{"formula": "Ba2ZnMoO6", "sg": "Fm-3m, No. 225", "xc": "DFT (r2SCAN)", "remark": "doubtful: two programs disagree under PBEsol", "hole effective mass (harmonic mean over directions) [m_0]": 0.866}
{"formula": "C16H11N3", "sg": "P-1", "case": "at 3 GPa", "xc": "DFT-LDA", "hole effective mass (harmonic mean over directions) [m_0]": 1.634}